Simulation summary

[DFT-PBE] Re2MoO9 [P4/mmm], -3% strain along [110], no Poisson relaxation: DOS within ~0.4 eV of E_F = 0.167 states/eV per atom, stress along the uniaxial loading direction (positive for tension) = -12.55 GPa
[DFT-PBEsol] SnSi3 [P3m1], +3% shear strain between [11-20] and [0001]: DOS within ~0.4 eV of E_F = 0.179 states/eV per atom, strain energy per atom = 2.180 meV/atom, shear stress τ = 1.000 GPa
[DFT (LDA)] Zr2Sn3Se10 [C2/m], under biaxial strain of +3% in the (100) plane: DOS within ~0.4 eV of E_F = 0.296 states/eV per atom
[DFT-PBE] Ta3Nb2VN6 [P-6]: DOS within ~0.4 eV of E_F = 0.169 states/eV per atom